DFT results

ωB97X-D3(BJ) predicts that gaseous Rh(EtCp)(C2H4)⁻ (doublet, anion of: (ethylcyclopentadienyl)(ethylene)rhodium) has a charge on the Rh atom from Hirshfeld population analysis (HPA) of 0.17 e, a net Hirshfeld charge on the ethylcyclopentadienyl (EtCp) ligand of -0.65 e, a q_Hirshfeld(C2H4) of -0.52 e, a Hirshfeld atomic spin population of rhodium of 0.81, a Hirshfeld spin population on the ethylcyclopentadienyl ligand of 0.15 and a Hirshfeld spin population on the ethylene ligand of 0.03.
ωB97X-D3(BJ) gives gaseous Rh(CO)(PH3)⁻ (singlet, anion of: carbonyl(phosphine)rhodium) a charge on the Rh atom from Hirshfeld population analysis (HPA) of -0.31 e, a Hirshfeld charge of the carbonyl ligand of -0.45 e and a phosphine ligand charge (Hirshfeld) of -0.25 e.
ωB97X-D3(BJ) gives gaseous Rh(NH2)3⁺ (doublet, cation of: triamidorhodium) a charge on the Rh atom from Hirshfeld population analysis (HPA) of 0.82 e, a Hirshfeld partial charge of each amido group of 0.06 e, a Hirshfeld atomic spin population of rhodium of 0.95 and a Hirshfeld spin population on each NH2 ligand of 0.02.
ωB97X-D3(BJ) gives gaseous Rh(O2CH)2 (name: bis(formato)rhodium) a charge on the Rh atom from Hirshfeld population analysis (HPA) of 0.57 e, a Hirshfeld charge on each formato ligand of -0.29 e, a Hirshfeld atomic spin population of rhodium of 0.97 and a Hirshfeld spin population on each formato ligand of 0.02.
ωB97X-D3(BJ) predicts that gaseous Rh(SiH3)⁺ (doublet, rearranged, cation of: (silyl)rhodium) has a charge on the Rh atom from Hirshfeld population analysis (HPA) of 0.53 e and a Hirshfeld atomic spin population of rhodium of 0.98.
ωB97X-D3(BJ) predicts that gaseous RhCl3 (name: rhodium trichloride) (remark: a ground state's spin is unsure) has a charge on the Rh atom from Hirshfeld population analysis (HPA) of 0.47 e and a net charge on each Cl atom from Hirshfeld population analysis of -0.16 e.
ωB97X-D3(BJ) predicts that gaseous Rh(SiH3)(CO)⁻ (doublet, anion of: carbonyl(silyl)rhodium) has a charge on the Rh atom from Hirshfeld population analysis (HPA) of -0.14 e, a Hirshfeld charge of the silyl group of -0.55 e, a Hirshfeld charge of the carbonyl ligand of -0.32 e, a Hirshfeld atomic spin population of rhodium of 1.05, a Hirshfeld-partitioned spin population of the silyl substituent of 0.01 and an unpaired spin population on the carbon monoxide ligand from Hirshfeld analysis of -0.06.
ωB97X-D3(BJ) predicts that gaseous RhCp(C2H4)2⁻ (doublet, anion of: (cyclopentadienyl)bis(ethylene)rhodium) (remark: the ion is at best metastable) has a charge on the Rh atom from Hirshfeld population analysis (HPA) of 0.32 e, a Hirshfeld fragment charge of Cp of -0.58 e, a Hirshfeld charge on each ethylene ligand of -0.36 e, a Hirshfeld atomic spin population of rhodium of 0.66, a Hirshfeld ρ_spin(Cp) of 0.18 and a Hirshfeld spin population on each ethylene ligand of 0.08.
ωB97X-D3(BJ) predicts that gaseous Rh(C2H4)⁺ (triplet, cation of: (ethylene)rhodium) has a charge on the Rh atom from Hirshfeld population analysis (HPA) of 0.76 e, a q_Hirshfeld(C2H4) of 0.24 e, a Hirshfeld atomic spin population of rhodium of 1.92 and a Hirshfeld spin population on the ethylene ligand of 0.07.
ωB97X-D3(BJ) predicts that gaseous Rh(OMe)3⁺ (doublet, cation of: trimethoxorhodium) has a charge on the Rh atom from Hirshfeld population analysis (HPA) of 0.84 e, a minimum Hirshfeld charge of any OMe ligand of 0.05 e, a most positive Hirshfeld partial charge on a single methoxide ligand of 0.06 e, a Hirshfeld atomic spin population of rhodium of 0.76, a lowest single-ligand methoxide spin population (Hirshfeld analysis) of 0.07 and a highest Hirshfeld spin population on any one OMe ligand of 0.10.
ωB97X-D3(BJ) predicts that gaseous Rh(Me-amd)(C2H4)⁺ (doublet, cation of: (N,N'-dimethylacetamidinato)(ethylene)rhodium) has a charge on the Rh atom from Hirshfeld population analysis (HPA) of 0.50 e, a Hirshfeld charge on the N,N'-dimethylacetamidinato ligand of 0.38 e, a q_Hirshfeld(C2H4) of 0.12 e, a Hirshfeld atomic spin population of rhodium of 0.59, a Hirshfeld spin population on the N,N'-dimethylacetamidinato ligand of 0.42 and a Hirshfeld spin population on the ethylene ligand of -0.01.
ωB97X-D3(BJ) gives gaseous Rh(CO)(PF3)⁻ (singlet, anion of: carbonyl(trifluorophosphine)rhodium) a charge on the Rh atom from Hirshfeld population analysis (HPA) of -0.19 e, a Hirshfeld charge of the carbonyl ligand of -0.36 e and a net charge on the trifluorophosphine ligand from Hirshfeld population analysis of -0.44 e.